1. SrCo2Zn3 [P6/mmm]: DFT-r2SCAN ε_2 at 3 eV excluding the intraband (Drude) term 7.9, ε_2 at 5 eV excluding the intraband (Drude) term 5.6
2. orthorhombic La2RhPt7Ge [Amm2, #38]: DFT-r2SCAN ε_2 at 3 eV excluding the intraband (Drude) term 13, ε_2 at 5 eV excluding the intraband (Drude) term 7.1
3. orthorhombic LaMgPtAl [Amm2, #38]: DFT-r2SCAN ε_2 at 0.5 eV excluding the intraband (Drude) term 57, ε_2 at 0.75 eV excluding the intraband (Drude) term 35, ε_2 at 1 eV excluding the intraband (Drude) term 28, ε_2 at 1.25 eV excluding the intraband (Drude) term 26, ε_2 at 1.5 eV excluding the intraband (Drude) term 23, ε_2 at 2 eV excluding the intraband (Drude) term 21
4. PrZn3 [Pnma]: DFT-r2SCAN ε_2 at 0.5 eV excluding the intraband (Drude) term 55, ε_2 at 0.75 eV excluding the intraband (Drude) term 49, ε_2 at 1 eV excluding the intraband (Drude) term 44, ε_2 at 1.25 eV excluding the intraband (Drude) term 31, ε_2 at 1.5 eV excluding the intraband (Drude) term 24, ε_2 at 2 eV excluding the intraband (Drude) term 23
5. SrCu2Ge2 [I4/mmm]: DFT-r2SCAN ε_2 at 0.5 eV excluding the intraband (Drude) term 22, ε_2 at 0.75 eV excluding the intraband (Drude) term 13, ε_2 at 1 eV excluding the intraband (Drude) term 10, ε_2 at 1.25 eV excluding the intraband (Drude) term 8.2, ε_2 at 1.5 eV excluding the intraband (Drude) term 7.1, ε_2 at 2 eV excluding the intraband (Drude) term 8.7
6. hexagonal NiPtGa [P63/mmc, #194]: DFT-r2SCAN ε_2 at 0.5 eV excluding the intraband (Drude) term 40, ε_2 at 0.75 eV excluding the intraband (Drude) term 32, ε_2 at 1 eV excluding the intraband (Drude) term 33, ε_2 at 1.25 eV excluding the intraband (Drude) term 31, ε_2 at 1.5 eV excluding the intraband (Drude) term 24, ε_2 at 2 eV excluding the intraband (Drude) term 22
7. monoclinic NiCuZn4 [C2/m, #12]: DFT-r2SCAN ε_2 at 3 eV excluding the intraband (Drude) term 15, ε_2 at 5 eV excluding the intraband (Drude) term 7.0
8. tetragonal LaScIn [P4/nmm, #129]: DFT-r2SCAN ε_2 at 3 eV excluding the intraband (Drude) term 9.2, ε_2 at 5 eV excluding the intraband (Drude) term 5.4
9. monoclinic Mg2PdSn2 [C2/m, #12]: DFT-r2SCAN ε_2 at 0.5 eV excluding the intraband (Drude) term 53, ε_2 at 0.75 eV excluding the intraband (Drude) term 39, ε_2 at 1 eV excluding the intraband (Drude) term 29, ε_2 at 1.25 eV excluding the intraband (Drude) term 21, ε_2 at 1.5 eV excluding the intraband (Drude) term 20, ε_2 at 2 eV excluding the intraband (Drude) term 23
10. La2IrPt3Al4 [P-4m2]: DFT-r2SCAN ε_2 at 0.5 eV excluding the intraband (Drude) term 55, ε_2 at 0.75 eV excluding the intraband (Drude) term 51, ε_2 at 1 eV excluding the intraband (Drude) term 36, ε_2 at 1.25 eV excluding the intraband (Drude) term 30, ε_2 at 1.5 eV excluding the intraband (Drude) term 23, ε_2 at 2 eV excluding the intraband (Drude) term 14
11. hexagonal Ti4GaC2P [P-6m2, #187]: DFT-r2SCAN ε_2 at 0.5 eV excluding the intraband (Drude) term 33, ε_2 at 0.75 eV excluding the intraband (Drude) term 19, ε_2 at 1 eV excluding the intraband (Drude) term 16, ε_2 at 1.25 eV excluding the intraband (Drude) term 23, ε_2 at 1.5 eV excluding the intraband (Drude) term 22, ε_2 at 2 eV excluding the intraband (Drude) term 18
12. tetragonal Ba2Cu4SnGe3 [P-4m2, #115]: DFT-r2SCAN ε_2 at 0.5 eV excluding the intraband (Drude) term 41, ε_2 at 0.75 eV excluding the intraband (Drude) term 25, ε_2 at 1 eV excluding the intraband (Drude) term 22, ε_2 at 1.25 eV excluding the intraband (Drude) term 20, ε_2 at 1.5 eV excluding the intraband (Drude) term 15, ε_2 at 2 eV excluding the intraband (Drude) term 8.6
13. orthorhombic Ta3Rh4In [Pmma, #51]: DFT-r2SCAN ε_2 at 0.5 eV excluding the intraband (Drude) term 96, ε_2 at 0.75 eV excluding the intraband (Drude) term 63, ε_2 at 1 eV excluding the intraband (Drude) term 51, ε_2 at 1.25 eV excluding the intraband (Drude) term 37, ε_2 at 1.5 eV excluding the intraband (Drude) term 32, ε_2 at 2 eV excluding the intraband (Drude) term 24
14. rhombohedral Sc2MgZn16 [R3m, #160]: DFT-r2SCAN ε_2 at 3 eV excluding the intraband (Drude) term 24, ε_2 at 5 eV excluding the intraband (Drude) term 4.6
15. Heusler Ni2ZrIn: DFT-r2SCAN ε_2 at 3 eV excluding the intraband (Drude) term 14, ε_2 at 5 eV excluding the intraband (Drude) term 9.5
16. hexagonal CaYGa4 [P6/mmm, #191]: DFT-r2SCAN ε_2 at 0.5 eV excluding the intraband (Drude) term 26, ε_2 at 0.75 eV excluding the intraband (Drude) term 18, ε_2 at 1 eV excluding the intraband (Drude) term 16, ε_2 at 1.25 eV excluding the intraband (Drude) term 19, ε_2 at 1.5 eV excluding the intraband (Drude) term 21, ε_2 at 2 eV excluding the intraband (Drude) term 17
17. orthorhombic LaPtZn2Ge [Imm2, #44]: DFT-r2SCAN ε_2 at 3 eV excluding the intraband (Drude) term 9.9, ε_2 at 5 eV excluding the intraband (Drude) term 10
18. rhombohedral Ca4Au3Sn [R-3m, #166]: DFT-r2SCAN ε_2 at 0.5 eV excluding the intraband (Drude) term 28, ε_2 at 0.75 eV excluding the intraband (Drude) term 21, ε_2 at 1 eV excluding the intraband (Drude) term 47, ε_2 at 1.25 eV excluding the intraband (Drude) term 46, ε_2 at 1.5 eV excluding the intraband (Drude) term 19, ε_2 at 2 eV excluding the intraband (Drude) term 7.5
19. SrPdAu2 [R-3m]: DFT-r2SCAN ε_2 at 3 eV excluding the intraband (Drude) term 9.1, ε_2 at 5 eV excluding the intraband (Drude) term 4.2
20. tetragonal Sr2CaSnO [P4/mmm, #123]: r2SCAN+rVV10 ε_2 at 0.5 eV excluding the intraband (Drude) term 7.7, ε_2 at 0.75 eV excluding the intraband (Drude) term 7.0, ε_2 at 1 eV excluding the intraband (Drude) term 7.0, ε_2 at 1.25 eV excluding the intraband (Drude) term 7.4, ε_2 at 1.5 eV excluding the intraband (Drude) term 7.7, ε_2 at 2 eV excluding the intraband (Drude) term 8.5
21. trigonal Zr3SnCN [P-3m1, #164]: DFT-r2SCAN ε_2 at 0.5 eV excluding the intraband (Drude) term 56, ε_2 at 0.75 eV excluding the intraband (Drude) term 52, ε_2 at 1 eV excluding the intraband (Drude) term 36, ε_2 at 1.25 eV excluding the intraband (Drude) term 28, ε_2 at 1.5 eV excluding the intraband (Drude) term 27, ε_2 at 2 eV excluding the intraband (Drude) term 23
22. cubic Y2RhIr [Fm-3m, #225]: DFT-r2SCAN ε_2 at 3 eV excluding the intraband (Drude) term 7.5, ε_2 at 5 eV excluding the intraband (Drude) term 12
23. ZrPt7Ge2 [I4/mmm]: DFT-r2SCAN ε_2 at 0.5 eV excluding the intraband (Drude) term 26, ε_2 at 0.75 eV excluding the intraband (Drude) term 26, ε_2 at 1 eV excluding the intraband (Drude) term 22, ε_2 at 1.25 eV excluding the intraband (Drude) term 19, ε_2 at 1.5 eV excluding the intraband (Drude) term 23, ε_2 at 2 eV excluding the intraband (Drude) term 36
24. Ru2TiSi [P4/mmm]: DFT-r2SCAN ε_2 at 3 eV excluding the intraband (Drude) term 27, ε_2 at 5 eV excluding the intraband (Drude) term 15
25. monoclinic PtGa2Al8 [C2/m, #12]: DFT-r2SCAN ε_2 at 0.5 eV excluding the intraband (Drude) term 119, ε_2 at 0.75 eV excluding the intraband (Drude) term 79, ε_2 at 1 eV excluding the intraband (Drude) term 75, ε_2 at 1.25 eV excluding the intraband (Drude) term 61, ε_2 at 1.5 eV excluding the intraband (Drude) term 51, ε_2 at 2 eV excluding the intraband (Drude) term 40
26. Pt5CuZn6 [Cmmm]: DFT-r2SCAN ε_2 at 0.5 eV excluding the intraband (Drude) term 44, ε_2 at 0.75 eV excluding the intraband (Drude) term 25, ε_2 at 1 eV excluding the intraband (Drude) term 23, ε_2 at 1.25 eV excluding the intraband (Drude) term 18, ε_2 at 1.5 eV excluding the intraband (Drude) term 14, ε_2 at 2 eV excluding the intraband (Drude) term 12
27. Ir3PdSn4 [P2/m]: DFT-r2SCAN ε_2 at 3 eV excluding the intraband (Drude) term 8.6, ε_2 at 5 eV excluding the intraband (Drude) term 10
28. orthorhombic Hf2As2TeS [Imm2, #44]: DFT-r2SCAN ε_2 at 0.5 eV excluding the intraband (Drude) term 44, ε_2 at 0.75 eV excluding the intraband (Drude) term 24, ε_2 at 1 eV excluding the intraband (Drude) term 18, ε_2 at 1.25 eV excluding the intraband (Drude) term 16, ε_2 at 1.5 eV excluding the intraband (Drude) term 26, ε_2 at 2 eV excluding the intraband (Drude) term 13
29. tetragonal NbPd9Bi2 [P4/mmm, #123]: DFT-r2SCAN ε_2 at 3 eV excluding the intraband (Drude) term 17, ε_2 at 5 eV excluding the intraband (Drude) term 7.9
30. rhombohedral IrCu3 [R-3m, #166]: DFT-r2SCAN ε_2 at 3 eV excluding the intraband (Drude) term 12, ε_2 at 5 eV excluding the intraband (Drude) term 6.4
31. CrB-type YGe: DFT-r2SCAN ε_2 at 0.5 eV excluding the intraband (Drude) term 8.2, ε_2 at 0.75 eV excluding the intraband (Drude) term 20, ε_2 at 1 eV excluding the intraband (Drude) term 24, ε_2 at 1.25 eV excluding the intraband (Drude) term 16, ε_2 at 1.5 eV excluding the intraband (Drude) term 14, ε_2 at 2 eV excluding the intraband (Drude) term 12
32. orthorhombic La2RhPt [Amm2, #38]: DFT-r2SCAN ε_2 at 0.5 eV excluding the intraband (Drude) term 27, ε_2 at 0.75 eV excluding the intraband (Drude) term 24, ε_2 at 1 eV excluding the intraband (Drude) term 25, ε_2 at 1.25 eV excluding the intraband (Drude) term 25, ε_2 at 1.5 eV excluding the intraband (Drude) term 20, ε_2 at 2 eV excluding the intraband (Drude) term 22